DFT results

At the r²SCAN+rVV10 level, CoAgSeS (space group Cm, No. 8) (remark: doubtful: the cell and its end members may not have kept one structure) shows an excess enthalpy over a mechanical mixture of R-3m AgCoS2 and R-3m AgCoSe2 of 3.623 meV atom⁻¹.
At the DFT (r2SCAN) level, Ag3Co3Se5S (space group Cm) (remark: doubtful: the cell and its end members may not have kept one structure) shows an excess enthalpy over a mechanical mixture of R-3m AgCoS2 and R-3m AgCoSe2 of 6.064 meV atom⁻¹.
According to r²SCAN+rVV10, Ag3Co3SeS5 (space group Cm) (remark: doubtful: the cell and its end members may not have kept one structure) has an excess enthalpy over a mechanical mixture of R-3m AgCoS2 and R-3m AgCoSe2 of 6.395 meV atom⁻¹.